Computed values

Ca6Pd2Ge(10-10) surface (space group P-62m), 6.7 Å film; r2SCAN+SOC (remark: doubtful: it includes the strain energy of another functional's geometry); surface energy σ: 0.61 J/m²
Au4In2Sb(11-20) surface (space group R-3m), 5.4 Å film; HSE12 (remark: doubtful: it includes the strain energy of another functional's geometry); surface energy σ: 0.51 J/m²
LiTiSi2O6 (space group C2/c), (110) surface, 12.6 Å film; DFT-PBEsol; surface energy σ: 0.89 J/m²
Ba5Sb4 (space group Cmce), (001) surface, 18.0 Å film; r2SCAN+SOC (remark: doubtful: it includes the strain energy of another functional's geometry); surface energy σ: 0.42 J/m²
Pu2Pd2In (space group P4/mbm), (101) surface, 6.9 Å film; DFT-PBEsol (remark: not the ground state); surface energy σ: 1.34 J/m²
Ba2SrSb2(10-11) surface (space group P-3m1), 12.3 Å film; SevenNet-0 (machine-learned potential); surface energy σ: 0.31 J/m²
YbPb(101) surface (space group P4/mmm), 8.3 Å film; DFT-HSE06 (remark: doubtful: it includes the strain energy of another functional's geometry); surface energy σ: 0.52 J/m²
HfAsP(100) surface (space group P4/nmm), 7.2 Å film; HISS (remark: doubtful: it includes the strain energy of another functional's geometry); surface energy σ: 1.60 J/m²
Ag2CuSnSe4(100) surface (space group I-42m), 11.4 Å film; DFT-r2SCAN; surface energy σ: 0.54 J/m²
iron disilicide(110) surface (space group P4/mmm), 9.5 Å film; HISS (remark: doubtful: it includes the strain energy of another functional's geometry); surface energy σ: 2.36 J/m²
Sc4InGeC2(11-20) surface (space group P-6m2), 6.6 Å film; DFT-HSE06 (remark: doubtful: it includes the strain energy of another functional's geometry); surface energy σ: 1.46 J/m²
Cs3CoH6(110) surface (space group Fm-3m), 6.2 Å film; DFT-HSE06; surface energy σ: 0.23 J/m²
Ti2Cr(101) surface (space group I4/mmm), 8.7 Å film; r2SCAN+rVV10; surface energy σ: 2.75 J/m²
AgMnSe2(10-10) surface (space group P-3m1), 13.0 Å film; DFT-HSE06 (remark: doubtful: it includes the strain energy of another functional's geometry); surface energy σ: 0.30 J/m²
ZrPdSn (space group Pnma), (001) surface, 11.8 Å film; HSE12s (remark: doubtful: it includes the strain energy of another functional's geometry); surface energy σ: 1.61 J/m²
SrGeN2(110) surface (space group I-42d), 6.0 Å film; vdW-DF-cx (remark: doubtful: it includes the strain energy of another functional's geometry); surface energy σ: 1.26 J/m²
NbCo2Ga(110) surface (space group Fm-3m), 4.2 Å film; DFT-HSE06 (remark: doubtful: it includes the strain energy of another functional's geometry); surface energy σ: 2.41 J/m²
HfTaGe(100) surface (space group P4/nmm), 9.5 Å film; r2SCAN+SOC (remark: doubtful: it includes the strain energy of another functional's geometry); surface energy σ: 2.46 J/m²
CaRuP(101) surface (space group P4/nmm), 10.4 Å film; AM05 (remark: doubtful: it includes the strain energy of another functional's geometry); surface energy σ: 1.31 J/m²
Pb4SnSe5(100) surface (space group Immm), 8.6 Å film; AM05 (remark: doubtful: it includes the strain energy of another functional's geometry); surface energy σ: 0.30 J/m²
YAsS (space group Pnma), (010) surface, 3.8 Å film; DFT-r2SCAN; surface energy σ: 0.60 J/m²
Li2MgIn(110) surface (space group Fm-3m), 7.0 Å film; r2SCAN+SOC (remark: doubtful: it includes the strain energy of another functional's geometry); surface energy σ: 0.74 J/m²
WAl (space group P4/nmm), (110) surface, 11.5 Å film; r2SCAN+SOC; surface energy σ: 2.11 J/m²
LaAgZn2(001) surface (space group Pnma), 5.1 Å film; PET-OMAD-S (machine-learned potential); surface energy σ: 0.88 J/m²